{"compound": "Mg3ZnO4", "space_group": "Pm-3m", "method": "DFT-LDA", "mixing energy relative to MgO and ZnO in the Fm3̄m structure [meV/atom]": -8.983}
{"compound": "MgO₂Zn", "space_group": "P4/mmm", "method": "revPBE", "mixing energy relative to MgO and ZnO in the Fm3̄m structure [meV/atom]": -5.777}